Calculated properties

Crystal; Symmetry; System; Functional; Remark; Result
layered hexagonal (held flat) GaN with Zn on 8.33% of the cation sites and Si on 8.33% of the cation sites; -; clamped to the wurtzite phase's (0001) plane at -2% biaxial strain, one quasi-random Ga40Zn4Si4N48 cell; r2SCAN+rVV10; -; "average effective coordination number of N 3.1; average length of bonds to N 1.824 Å"
hafnium dioxide; Pca21, No. 29; complex formed by an O vacancy and Hf-site Sc, charge +2, spin 1/2, on the O site with 3 Hf at a mean 2.10 Å, about C1 symmetry, nucleus: O with 3 Hf at 2.03 to 2.26 Å, 2.54 Å from the atom with the most spin; r2SCAN on HSE06 geometries; the electron may be partly the host's own; Voronoi atomic spin population ρ 0.137 electrons